First-principles data

amorphous In-Ga oxide (In:Ga = 1:5), Ga atom (bonded to 5 O; 3.92 Å from the defect) at interstitial H (charge +1; as a hydroxyl; nearest metals Ga at 2.3 Å, Ga at 2.6 Å, Ga at 2.8 Å, Ga at 2.8 Å and Ga at 2.8 Å) / r2SCAN meta-GGA (remark: not checked against measurements; a learned potential made the glass; without the cell's charged background, about 0.2 eV higher per unit of positive charge; with the core hole its sign may differ) / initial-state Ga 1s binding energy relative to the average for gallium in the defect-free film 0.00 eV / initial-state chemical shift of the Ga 1s XPS binding energy from the same atom's defect-free value 0.09 eV
amorphous In-Ga oxide (In:Ga = 1:2), Ga atom (bonded to 4 O; 2.70 Å from the defect) at interstitial H (charge +1; as a hydroxyl; nearest metals Ga at 2.3 Å, In at 2.6 Å, In at 2.6 Å, Ga at 2.7 Å and Ga at 2.7 Å) / r2SCAN meta-GGA (remark: not checked against measurements; a learned potential made the glass; without the cell's charged background, about 0.2 eV higher per unit of positive charge; with the core hole its sign may differ) / initial-state Ga 1s binding energy relative to the average for gallium in the defect-free film 0.04 eV / initial-state chemical shift of the Ga 1s XPS binding energy from the same atom's defect-free value 0.16 eV
amorphous In-Ga-Zn oxide (In:Ga:Zn = 2:3:1), Ga atom (bonded to 5 O; 3.77 Å from the defect) at an O vacancy holding one H (charge +1; as H on metal; the missing O was bonded to 1 In and 2 Ga; nearest metals Ga at 1.8 Å, In at 2.2 Å, Ga at 2.5 Å, Ga at 3.4 Å and Ga at 3.8 Å) / r2SCAN meta-GGA (remark: not checked against measurements; a learned potential made the glass; without the cell's charged background, about 0.2 eV higher per unit of positive charge; with the core hole its sign may differ) / initial-state Ga 1s binding energy relative to the average for gallium in the defect-free film -0.37 eV / initial-state chemical shift of the Ga 1s XPS binding energy from the same atom's defect-free value 0.03 eV
amorphous Ga$_2$O$_3$ (a-Ga$_2$O$_3$), Ga atom (bonded to 4 O; 3.55 Å from the defect) at an O vacancy (charge 0; the missing O was bonded to 3 Ga; nearest metals Ga at 1.4 Å, Ga at 1.7 Å, Ga at 2.3 Å, Ga at 3.3 Å and Ga at 3.4 Å) / r2SCAN meta-GGA (remark: not checked against measurements; a learned potential made the glass; includes a lasting rearrangement of the glass; with the core hole its sign may differ) / initial-state Ga 1s binding energy relative to the average for gallium in the defect-free film 0.14 eV / initial-state chemical shift of the Ga 1s XPS binding energy from the same atom's defect-free value -0.28 eV
amorphous In-Ga-Zn oxide (In:Ga:Zn = 3:2:1), Ga atom (bonded to 4 O; 2.65 Å from the defect) at an O vacancy holding one H (charge -1; as H on metal; the missing O was bonded to 1 In, 2 Ga and 1 Zn; nearest metals Ga at 1.8 Å, Ga at 2.2 Å, In at 2.5 Å, Ga at 3.0 Å and Zn at 3.2 Å) / r2SCAN meta-GGA (remark: not checked against measurements; a learned potential made the glass; it may ionize in a larger cell; metals trap two of the electrons, and in HSE06 such forms are almost never as stable as charge +1; includes a lasting rearrangement of the glass; without the cell's charged background, about 0.2 eV higher per unit of positive charge; with the core hole its sign may differ) / initial-state Ga 1s binding energy relative to the average for gallium in the defect-free film -0.11 eV / initial-state chemical shift of the Ga 1s XPS binding energy from the same atom's defect-free value 0.09 eV
amorphous gallium zinc oxide with an atomic Ga:Zn ratio of 5:1, Ga atom (bonded to 5 O; to 4 O without the defect; 3.93 Å from the defect) at an O vacancy (charge +2; the missing O was bonded to 3 Ga; nearest metals Ga at 1.8 Å, Ga at 1.9 Å, Ga at 2.6 Å, Ga at 3.2 Å and Ga at 3.3 Å) / r2SCAN meta-GGA (remark: not checked against measurements; a learned potential made the glass; includes a lasting rearrangement of the glass; without the cell's charged background, about 0.2 eV higher per unit of positive charge; with the core hole its sign may differ) / initial-state Ga 1s binding energy relative to the average for gallium in the defect-free film 0.29 eV / initial-state chemical shift of the Ga 1s XPS binding energy from the same atom's defect-free value 0.32 eV
amorphous In-Ga-Zn-O (In:Ga:Zn = 1:2:1), Ga atom (with a share of the trapped electrons; neighbours O at 1.87, 1.88 and 1.88 Å; nearest metal Ga at 2.40 Å; 2.48 Å from the defect) at an O vacancy holding one H (charge -1; as H on metal; the missing O was bonded to 1 In and 2 Ga; nearest metals Ga at 1.7 Å, Ga at 2.1 Å, Ga at 2.5 Å, In at 3.2 Å and In at 3.4 Å) / r2SCAN meta-GGA (remark: not checked against measurements; a learned potential made the glass; metals trap two of the electrons, and in HSE06 such forms are almost never as stable as charge +1; includes a lasting rearrangement of the glass; without the cell's charged background, about 0.2 eV higher per unit of positive charge; with the core hole its sign may differ) / initial-state Ga 1s binding energy relative to the average for gallium in the defect-free film -0.45 eV / initial-state chemical shift of the Ga 1s XPS binding energy from the same atom's defect-free value -0.23 eV
amorphous gallium zinc oxide with an atomic Ga:Zn ratio of 1:1, Ga atom (bonded to 4 O; 3.87 Å from the defect) at interstitial H (charge -1; as H on metal; nearest metals Zn at 1.7 Å, Zn at 1.7 Å, Ga at 3.1 Å, Ga at 3.2 Å and Ga at 3.4 Å) / r2SCAN meta-GGA (remark: not checked against measurements; a learned potential made the glass; usually not the lowest form at this charge; without the cell's charged background, about 0.2 eV higher per unit of positive charge; with the core hole its sign may differ) / initial-state Ga 1s binding energy relative to the average for gallium in the defect-free film -0.41 eV / initial-state chemical shift of the Ga 1s XPS binding energy from the same atom's defect-free value -0.20 eV